Calculated properties

Within vdW-DF-cx, a thin (010)-oriented layer of Au5Cu (t_film ≈ 8 Å, surface ∥ parent {11-20}_hex, Pd replacing the outermost Au) is found to have a calculated electronic band gap of 0.00 eV.
cubic Mg2Si was studied in r²SCAN, where its calculated electronic band gap equals 0.44 eV. In experiments on Mg2Si (Fm-3m), the band gap is 0.78 eV (antifluorite, indirect, extrapolated to 0 K, electrical measurements).
chalcopyrite ZnSiP2 was studied in HSE, where its calculated electronic band gap equals 2.00 eV. When ZnSiP2 (I-42d) is measured, the band gap is 2.1 eV (chalcopyrite).
The (1 1 0) surface of triclinic RbBi2Br7 (#2) (t_film = 12.7 Å) was studied in HSE, where its calculated electronic band gap equals 3.17 eV.